Task: estimate the ωB97M-V/SMD//B3LYP-D4 result for the first transition state in the aqueous oxidation of the Si-Si bond of Si(OH)F-Si on an edge of a ten-atom cage cut from silicon and capped with H, as on a (100) face (a cluster model of silicon) by H2SO5 (3 further explicit waters, etchant at 1 mol/L, its parts already together, multistep oxidation; at this point: Si-O forms and H transfer).
Answer: Wiberg index of the scissile Si–Si bond to the leaving group 0.89, IAO-derived charge of the silicon center 1.15 e, q_IAO(leaving Si) -0.03 e and Wiberg bond order (WBO) of the forming silicon–oxygen bond 0.33

Q: What does rev-vdW-DF2 give for the splitting of surface-bound Si3H8 into surface-bound SiH3SiH2SiH2 and one hydrogen adatom on the Si termination of C54-TiSi2(111) precovered with CH3CH(CH3)O at an areal density of 4.4 nm⁻² (1.36 nm² cell) (remark: this method missed its lab check on clean surfaces' barriers; the layer has a lower arrangement that the search missed; the saddle has no imaginary mode on a rigid slab; the surface itself rearranges; counts from the reactant's rearranged layer; the top may be too high, as its layer is in a higher form than the reactant's; the search may have missed a lower arrangement of the layer; the barrier may be too low, as DFT didn't follow the whole path)?
A: The E_TS relative to the gas-phase reactant is 1.67 eV.

Q: What does rev-vdW-DF2 give for the reaction MoCp2Cl2* → Mo(cyclo[CCHCHCHCH])CpCl2* + H* on Mo(110) precovered with 9.1 CO per nm² (1.75 nm² cell) (remark: this method missed its lab check on clean surfaces' barriers; any barrier to entering the layer is left out)?
A: The E_TS relative to the gas-phase reactant is -0.98 eV.

Q: What does rev-vdW-DF2 give for the band of the bend of OH bonded to Si (the highest in wavenumber of 3 such; one mode per cell) at the reacting site after the step Si-O-H* + HfCl4 → Si-O-HfCl3* + HCl (earlier: SiCl4 binds at O-H and loses Cl as HCl, then H2O replaces the grafted group's Cl with OH, releasing HCl (three times)) on α-cristobalite SiO2(101) with 4.9 single silanols per nm² (1.6 nm² cell) (remark: not checked against measurements; the product may have lower forms)?
A: The IR intensity per cell with the field normal to the surface is 12 km/mol.

Q: What does r2SCAN give for an O atom (bonded to 1 Ga and 3 Zn; 2.44 Å from the defect) at an O vacancy (charge +2; the missing O was bonded to 5 Zn; nearest metals Zn at 2.3 Å, Zn at 2.3 Å, Zn at 2.4 Å, Zn at 2.6 Å and Zn at 2.7 Å) in amorphous ternary oxide containing gallium and zinc in a mole ratio of 1 to 5 (remark: not checked against measurements; a learned potential made the glass; includes a lasting rearrangement of the glass; without the cell's charged background, about 0.2 eV higher per unit of positive charge; with the core hole its sign may differ)?
A: The initial-state oxygen 1s core-electron binding energy minus its mean value in the film without defects is 0.69 eV and the initial-state chemical shift of the O 1s XPS binding energy from the same atom's defect-free value is 0.52 eV.

Q: What does rev-vdW-DF2//r2SCAN+rVV10 give for the reaction N-H* + MoO2Cl2 → N-MoO2Cl* + HCl (first ligand exchange) on θ-TaN(0001), with a full layer of NH in the places of the next N (0.89 nm² cell) (remark: not checked against measurements; its electronic state is in doubt)?
A: The reaction energy with both reactants and products at infinite separation is -0.78 eV.

Task: estimate the rev-vdW-DF2//r2SCAN+rVV10 result for the reaction Al(acnac)2* + F* + Hacnac(g) → Al(acnac)3* + HF(g) (acnac = 4-iminopent-2-en-2-olate) at the added Al atom (originally bonded to 5 F) on α-AlF3(01-12) decorated with a single added AlF3 unit (1.92 nm² cell) (remark: not checked against measurements; a state may be metastable; crowded by its periodic images).
Answer: ligand uptake energy (negative = exothermic) -0.12 eV

Q: What does DD-PBE0 on HSE06 geometries give for a defect pair of an oxygen vacancy defect and substitutional barium on the hafnium site in m-HfO2 (charge -3, spin 1/2, on the O site with 3 Hf at a mean 2.08 Å, about C1 symmetry, nucleus: O with 4 Hf at 2.11 to 2.41 Å, 2.41 Å from the atom with the most spin)?
A: The isotropic part of the ¹⁷O hyperfine tensor is -7.31 MHz, the A_dip(¹⁷O) (A∥ = A_iso + 2A_dip) is -1.17 MHz, the ¹⁷O quadrupole coupling constant is -0.76 MHz and the N↑ − N↓ in the atom's Voronoi cell is 0.011 electrons.